DFT results

When HfTaH4 (space group I41/amd) is calculated with DFT (r2SCAN), the density is 12.38 g/cm³, the energy above competing phases is 32 meV/atom, the cohesive energy is 4.26 eV/atom and the states at Fermi level is 0.22 per eV per atom.
When ThAsBr (space group Pnma) is calculated with DFT (r2SCAN), the density is 7.13 g/cm³, the energy above competing phases is 142 meV/atom and the cohesive energy is 4.98 eV/atom.
We ran DFT (r2SCAN) on La<sub>2</sub>(O<sub>2</sub>)<sub>3</sub> (space group Pm-3) and found that its density is 6.10 g/cm³ and its cohesive energy is 5.32 eV/atom.
When LiBaSn<sub>3</sub> (space group Cmcm) is calculated with DFT (r2SCAN), the density is 5.72 g/cm³, the energy above competing phases is 40 meV/atom, the cohesive energy is 3.19 eV/atom and the states at Fermi level is 0.28 per eV per atom.
We ran DFT-PBEsol on Cs<sub>3</sub>Ag<sub>3</sub>Sb<sub>2</sub> (space group R-3m) and found that its density is 5.63 g/cm³.
When RbKWO<sub>4</sub> (space group P3m1) is calculated with DFT (r2SCAN), the density is 4.45 g/cm³, the energy above competing phases is 15 meV/atom and the cohesive energy is 5.34 eV/atom.
We ran DFT (r2SCAN) on calcium niobium oxynitride (space group Pmc2<sub>1</sub>) and found that its density is 4.78 g/cm³, its energy above competing phases is 2 meV/atom and its cohesive energy is 6.34 eV/atom.
We ran DFT (r2SCAN) on sodium metatantalate (space group R3c) and found that its density is 7.07 g/cm³, its energy above competing phases is -53 meV/atom and its cohesive energy is 6.41 eV/atom. Experiment gives NaTaO3 (Pnma) a density of 7.127 g/cm³ (single crystal).
We ran DFT (r2SCAN) on NaSb<sub>3</sub>O<sub>4</sub>I<sub>2</sub> (space group Amm2) and found that its density is 5.84 g/cm³, its energy above competing phases is 52 meV/atom and its cohesive energy is 3.49 eV/atom.
When Na<sub>2</sub>PdSe<sub>2</sub> (space group Cmc2<sub>1</sub>) is calculated with DFT (r2SCAN), the density is 4.58 g/cm³, the energy above competing phases is -38 meV/atom and the cohesive energy is 3.21 eV/atom.
When EuSnBr4 (space group R-3m) is calculated with r²SCAN+rVV10, the density is 4.73 g/cm³, the energy above competing phases is 60 meV/atom, the cohesive energy is 3.49 eV/atom and the states at Fermi level is 0.17 per eV per atom.
When SrBi<sub>2</sub>S<sub>4</sub> (space group R-3m) is calculated with r²SCAN+rVV10, the density is 5.67 g/cm³, the energy above competing phases is 63 meV/atom and the cohesive energy is 3.75 eV/atom.
When BaCdSbAs (space group Imm2) is calculated with DFT (r2SCAN), the density is 6.20 g/cm³, the energy above competing phases is 10 meV/atom and the cohesive energy is 2.96 eV/atom.
We ran r²SCAN+rVV10 on Ba<sub>2</sub>CaMoO<sub>6</sub> (space group Fm-3m) and found that its density is 5.76 g/cm³, its energy above competing phases is -49 meV/atom and its cohesive energy is 5.99 eV/atom.
When LuNb3H8 (space group Pm-3m) is calculated with DFT-PBE, the density is 7.58 g/cm³, the energy above competing phases is 39 meV/atom, the cohesive energy is 3.92 eV/atom and the states at Fermi level is 0.40 per eV per atom.
When H2OF3 (space group C2) is calculated with r²SCAN+rVV10, the density is 2.04 g/cm³, the energy above competing phases is 8 meV/atom and the cohesive energy is 2.85 eV/atom.
We ran r²SCAN+D4 on PtO(SO<sub>4</sub>) (space group P-1) and found that its density is 5.99 g/cm³.
We ran DFT (r2SCAN) on LiAgMoO<sub>4</sub> (space group Imma) and found that its density is 5.10 g/cm³, its energy above competing phases is 46 meV/atom and its cohesive energy is 4.83 eV/atom.
When RbAgF2 (space group Pmmn) is calculated with DFT (r2SCAN), the density is 5.41 g/cm³ and the cohesive energy is 3.31 eV/atom.
When beta-scandium oxide hydroxide is calculated with DFT (r2SCAN), the density is 3.41 g/cm³, the energy above competing phases is 12 meV/atom and the cohesive energy is 5.82 eV/atom. In experiments on ScO(OH) (orthorhombic, Cmcm), the density is 3020 kg/m³.
We ran r²SCAN+rVV10 on Sc2NbVN4 (space group P-6m2) and found that its density is 5.89 g/cm³, its energy above competing phases is 47 meV/atom and its cohesive energy is 6.77 eV/atom.
When CdBeF<sub>4</sub> (space group I4<sub>1</sub>/a) is calculated with DFT (r2SCAN), the density is 5.17 g/cm³, the energy above competing phases is 1 meV/atom and the cohesive energy is 4.40 eV/atom.
When Mg2BiI (space group R-3m) is calculated with r²SCAN+rVV10, the density is 5.16 g/cm³, the energy above competing phases is 49 meV/atom and the cohesive energy is 2.51 eV/atom.
When TiH4As2O9 (space group I4) is calculated with DFT (r2SCAN), the density is 3.41 g/cm³ and the cohesive energy is 4.38 eV/atom. Experimentally, TiH4As2O9 (α, P21/c) has a density of 3.34 g/cm³.